Calculated properties

compound & case & method & remark & result \\
\hline
thermal atomic layer deposition of RhSi from [RhCl(CO)$_2$]2 and then SiH$_3$CH$_3$ on the silicon-terminated RhSi(011) surface (MnP structure, b < a < c) & doses: 10 Pa for 2 s then 100 Pa for 10 s, with 5 s purges & a mean-field microkinetic model on RPBE//rev-vdW-DF2 (worse than guessing on published processes) & this model missed its lab check; growth from the precursor alone may be false; the model has no sink for the precursor's carbon, so any that stays limits growth; some by-products' volatility is assumed; saturation is unsure, as dense layers rebuild the surface; self-limited growth; the amount may depend on the film's assumed reach; the deposit may be partly another silicide or the metal & net areal density of Rh atoms added per cycle at 400 °C 20 atoms/nm²; net areal density of Si atoms added per cycle at 400 °C 26 atoms/nm² \\
Rh growth on Rh(100) by thermal ALD, half-cycle A: Rh(CH$_2$CHCH$_2$)(CO)$_2$, half-cycle B: H$_2$O & doses: 10 Pa for 2 s then 100 Pa for 10 s, with 5 s purges & a mean-field microkinetic model on rev-vdW-DF2 (worse than guessing on published processes) & this model missed its lab check; the model has no sink for the precursor's carbon, so any that stays limits growth; saturation is unsure, as dense layers rebuild the surface; self-limited growth & net areal density of Rh atoms added per cycle at 300 °C 4.4 atoms/nm²; net areal density of Rh atoms added per cycle at 400 °C 4.4 atoms/nm² \\